{"compound": "Nb6TeSe", "space_group": "Pm-3", "method": "PET-OMAD-S (machine-learned potential)", "formation energy [eV/atom]": -0.2}
{"compound": "HfZrMnFe", "space_group": "F-43m", "system": "neutral zirconium-on-hafnium antisite (Zr_Hf), 32-atom cell", "method": "DFT-PBEsol", "density of states within about 0.4 eV of the Fermi level [states/eV per atom]": 0.988, "spin polarisation near the Fermi level [%]": -22.27, "net spin moment of the cell [μB]": 3.27, "largest spin moment on one atom [μB]": 0.339}
{"compound": "Zr2WMoS8", "space_group": "Pm", "system": "neutral S vacancy (site 6 of 8), 24-atom cell", "method": "SOGGA11", "density of states within about 0.4 eV of the Fermi level [states/eV per atom]": 0.462}
{"compound": "ordered Hf0.8Zr0.2C", "space_group": "I4/m", "system": "(110)-oriented surface, 20.7 Å film", "method": "DFT-r2SCAN", "surface energy [J/m2]": 2.8}